r2SCAN meta-GGA run on Cd4ZnTe5 in Imm2 finished: energy of formation = -0.56 eV per atom
r2SCAN+SOC run on Zr5TiSn2 in I4/mmm finished: energy of formation = -0.37 eV per atom
DFT-LDA run on orthorhombic Ca1 Mg2 S3 in Immm (remark: doubtful: it includes the strain energy of another functional's geometry) finished: energy of formation = -1.81 eV per atom
r2SCAN meta-GGA run on hexagonal Au1 Ti1 Zn1 in P6_3/mmc finished: energy of formation = -0.37 eV per atom
r2SCAN meta-GGA run on Zn3Sc2O6 in R3m finished: energy of formation = -2.56 eV per atom
r2SCAN+rVV10 run on H2Pb2SOI2 in Cm finished: energy of formation = -0.85 eV per atom
vdW-DF2 run on trigonal Se6 Sn1 Ta1 Zr1 in P3m1 finished: energy of formation = -0.75 eV per atom
rev-vdW-DF2 run on orthorhombic ordered SrSe0.25Te0.75 in Cmmm (remark: doubtful: it includes the strain energy of another functional's geometry) finished: energy of formation = -1.86 eV per atom